Computed values

r²SCAN+SOC predicts that orthorhombic intermetallic TiTaMo5 (Fmm2, #42) (remark: doubtful: it includes the strain energy of another functional's geometry) has a formation energy per atom of -0.06 eV/atom. PBEsol gives monoclinic YHfFe2CGe2 (Cm, #8) (P = 2.5 GPa) a cell volume per atom of 14.3 Å³/atom.